formula	functional	min. pitch of two adjacent waveguides operating at 1310 nm [nm]
chalcopyrite CuBTe2	MPB, on r2SCAN with the gap of HSE06	927